- Ti2Co4Al3 in P-3m1: vdW-DF-cx+SOC density of states within about 0.2 eV of the Fermi level 0.825 states/eV per atom, largest spin moment on one atom 0.517 μB, largest orbital moment on one atom, in size 0.018 μB
- Ru₃Pt₂NiAl₂ in No. 123, +3.6% shear strain between [001] and [110]: WC density of states within about 0.2 eV of the Fermi level 0.954 states/eV per atom
- HfPd2In in P4/mmm, +1.6% biaxial strain in the (001) plane: WC density of states within about 0.2 eV of the Fermi level 0.552 states/eV per atom, mean Fermi velocity 3.772 10⁵ m/s
- ScZr2Au3Al3 in Amm2, on the lattice of ScZr2Cu3Al3: DFT-HSE06 density of states within about 0.2 eV of the Fermi level 0.277 states/eV per atom
- Au₄B in No. 166, -2.4% biaxial strain in the (0001) plane: DFT-HSE06 density of states within about 0.2 eV of the Fermi level 0.270 states/eV per atom
- Ta₅Mn₄Ni in No. 123, at 16 GPa: DFT-r2SCAN density of states within about 0.2 eV of the Fermi level 0.535 states/eV per atom
- MgIrSn₂ in No. 63, -1.5% uniaxial strain along [001]: DFT-PBEsol density of states within about 0.2 eV of the Fermi level 0.292 states/eV per atom, energy relative to the unstrained cell 1.782 meV/atom, uniaxial stress, positive in tension -1.829 GPa
- TiTaIrNi₅ in No. 25: DFT-HSE06 (remark: doubtful) density of states within about 0.2 eV of the Fermi level 0.231 states/eV per atom
- PbNiPt₂O₆ in No. 65: PBEsol+SOC density of states within about 0.2 eV of the Fermi level 0.511 states/eV per atom
- Ni₃Ag₃Sn₂ in No. 99, -3.6% biaxial strain in the (001) plane: LAK density of states within about 0.2 eV of the Fermi level 0.555 states/eV per atom
- NaTiS₂ (sodium titanium disulfide) in No. 164: DFT-HSE06 density of states within about 0.2 eV of the Fermi level 0.492 states/eV per atom, mean Fermi velocity 3.955 10⁵ m/s
- Au₈Ag in No. 139, -1% uniaxial strain along [110]: DFT-HSE06 density of states within about 0.2 eV of the Fermi level 0.232 states/eV per atom
- Sc₂AgCu₂ in No. 139: DFT-PBEsol density of states within about 0.2 eV of the Fermi level 0.594 states/eV per atom
- Ti6ZnBi2 in P-62m, on the lattice of Zr6ZnBi2: AM05 density of states within about 0.2 eV of the Fermi level 0.942 states/eV per atom
- Ru₅InAl₄ in No. 123: DFT-r2SCAN density of states within about 0.2 eV of the Fermi level 0.830 states/eV per atom
- SnPt₂STe₄Se in No. 8, +1.5% shear strain between [001] and [010]: HSE06+D3(BJ) density of states within about 0.2 eV of the Fermi level 0.097 states/eV per atom
- Sc₂FeCo₃ in No. 166: WC density of states within about 0.2 eV of the Fermi level 1.104 states/eV per atom, spin polarisation near the Fermi level -35.63 %, largest spin moment on one atom 2.110 μB
- Pb₃Si₄C₃ in No. 160: WC (remark: doubtful) density of states within about 0.2 eV of the Fermi level 0.257 states/eV per atom
- ZnFe₂Se₄ in No. 12: DFT-PBEsol density of states within about 0.2 eV of the Fermi level 0.532 states/eV per atom, spin polarisation near the Fermi level 7.30 %, shear modulus (Hill average) 22.07 GPa, Young's modulus (Hill average) 60.58 GPa, largest spin moment on one atom 1.010 μB, Poisson's ratio (Hill average) 0.373
- LuPt2Al in Fm-3m, on the lattice of ScPt2Al: DFT-r2SCAN density of states within about 0.2 eV of the Fermi level 0.381 states/eV per atom, mean Fermi velocity 8.690 10⁵ m/s
- MnRuBr₆ in No. 12: MVS density of states within about 0.2 eV of the Fermi level 0.306 states/eV per atom, spin polarisation near the Fermi level -29.58 %, largest spin moment on one atom 4.492 μB
- IrPtGe₂Si₂ in No. 166: TPSS density of states within about 0.2 eV of the Fermi level 0.211 states/eV per atom
- Ta₂HfSiC₄ in No. 156: TM density of states within about 0.2 eV of the Fermi level 0.288 states/eV per atom
- CsTlTaCl6 in P3m1, +3% biaxial strain in the (0001) plane, other dimensions held: DFT (LDA) density of states within about 0.2 eV of the Fermi level 1.111 states/eV per atom